Computed values

Compound & Case & Theory & Remark & Result \\
\hline
a free-standing (100) film of 5 cation layers cut from antipolar orthorhombic (Pbca) Hf0.5Zr0.5O2 & indexed on a 10.0 × 5.2 × 5.1 Å cell, Hf and Zr in alternate planes, bare & r2SCAN on r2SCAN+rVV10 geometries & not checked against measurements & specific surface energy (mean of both faces) 2.06 J/m2; ΔE vs. bulk monoclinic (P21/c) 723.3 meV per cation; ΔE_bulk of the parent phase relative to the m-phase (P21/c) 40.9 meV per cation; absolute value of the vacuum-level discontinuity across the film 0.30 eV \\
H-covered GaP(001)-2×2 & reaction As4(g) → As4* (adsorption of a growth species), one H on each dimer, 1.18 nm² cell & r2SCAN+rVV10 & - & change in the cell's outward dipole (with the molecule adsorbed, from the slab before adsorption) 0.07 e Å \\